Simulation summary

Formula, System, Functional, H-Br distance (bond that the reaction forms) [Å], H-Br Mayer bond order (bond that the reaction forms)
pre-reactive complex for the protonolysis reaction Ti(CH3O)3Br + CH3OH → Ti(CH3O)4 + HBr in the gas phase, total electron spin 0, ωB97X-D3(BJ), 2.66, 0.03